First-principles data

DFT (r2SCAN) gives a 2D slab of gallium sulfide GaS (on the lattice of GaSe) an electron affinity of 4.4 eV. DFT (PBE) predicts that a 2D slab of HfSSe has an electron affinity of 4.9 eV. r²SCAN+rVV10 predicts that a sheet of Sn3GeSe4 (remark: doubtful) has an electron affinity of 3.5 eV. hybrid DFT (HSE06) gives a sheet of CdHgI4 an electron affinity of 4.7 eV.